DFT results

BEEF-vdW on rev-vdW-DF2 geometries predicts that an ordered monolayer of the thiol C4H10S (R-SH → RS* + ½ H2, R = butyl) on Ta-terminated (0001) face of θ-TaN (4.48 molecules per square nanometre, with 1 in the computational cell) (remark: this kind of calculation missed its lab check; such changes were mostly too negative) has a Φ$_{coated}$ − Φ$_{uncoated}$ of -1.86 eV.